Formula & Symmetry & Method & Remark & E$_f$ [eV per atom] \\
\hline
CaGa2SiPN3 & Cm & SevenNet-0 (machine-learned potential) & - & -0.60 \\
Cu$_3$AuAg$_8$ & C2/m, no. 12 & SOGGA & - & 0.05 \\
SrMg$_6$In$_2$ & P4/mmm, no. 123 & r2SCAN & - & -0.19 \\
Sr$_4$N$_2$HBr & R$\bar{3}$m, no. 166 & PBEsol & - & -1.06 \\
AuInGa$_2$ & P4/mmm, no. 123 & PBEsol & - & -0.05 \\
SbB$_3$N$_4$ & P$\bar{4}$m2, no. 115 & optB86b-vdW & - & -0.51 \\
Sc$_3$Bi$_2$Se & Immm, no. 71 & LDA & - & -1.08 \\
AgLi$_2$LaP$_2$ & P$\bar{3}$m1, no. 164 & RPA@r²SCAN & - & -0.88 \\
CdGe$_2$Cl$_6$ & C2/m, no. 12 & rVV10 & - & -1.10 \\
YHf$_2$N$_3$ & P$\bar{3}$m1, no. 164 & HSE06 & - & -1.82 \\
Sc$_4$GeSe$_2$O & P2/m, no. 10 & MACE-MPA-0 (machine-learned potential) & - & -1.68 \\
HfSn$_2$SSe$_5$ & P3m1, no. 156 & PBEsol & doubtful: it includes the strain energy of another functional's geometry & -0.68 \\
Hf$_3$Zr$_3$AuSn & R3, no. 146 & PBEsol & - & -0.37 \\
NbMo$_2$Ir & Ama2, no. 40 & PBEsol & - & -0.22 \\
MoVAl6 & P4/mmm & r²SCAN-L & - & -0.32 \\
SrPd$_2$In & R$\bar{3}$m, no. 166 & LDA & - & -0.64 \\
Cd3ZnS2Te2 & R3m & r2SCAN & - & -0.67 \\
La$_2$BiSb$_2$ & Immm, no. 71 & TM & doubtful: it includes the strain energy of another functional's geometry & -1.02 \\
HgAl2 & Fm-3m & LAK & doubtful: it includes the strain energy of another functional's geometry & 0.45 \\
ordered In$_{0.25}$Ga$_{0.75}$N & R3m, no. 160 & PET-MAD-S 1.6 (machine-learned potential) & - & -0.47 \\
LiRhS2 & P-3m1 & PET-MAD-S 1.6+D3(BJ) (machine-learned potential) & - & -1.07 \\
MoRu$_4$Al$_3$ & P4/mmm, no. 123 & r2SCAN & - & -0.64 \\
In2SeMoO8 & Cmmm & r2SCAN & - & -1.50 \\
LaIrC2 & Cmcm & PET-OMat-S (machine-learned potential) & - & -0.29 \\
CsBrF$_2$ & R$\bar{3}$m, no. 166 & LDA & doubtful: it includes the strain energy of another functional's geometry & -2.06 \\
Sr$_2$GaO$_4$ & I4/mmm, no. 139 & LAK & - & -2.50 \\
Pd$_7$Ga & Fm$\bar{3}$m, no. 225 & r²SCAN+SOC & - & -0.25 \\
BaPd2 & P6/mmm & PET-OMat-S (machine-learned potential) & - & -0.47 \\
KCu$_2$VO$_4$ & I$\bar{4}$2m, no. 121 & HSE06 & - & -1.59 \\
defect chalcopyrite CdAl$_2$Se$_4$ & - & HSE06 & - & -0.96 \\
Mg$_3$CuGa$_2$Al$_3$ & P$\bar{6}$2m, no. 189 & r2SCAN & - & -0.17 \\
Ti4ZnC2Sb & P-6m2 & LAK & doubtful: it includes the strain energy of another functional's geometry & -0.61 \\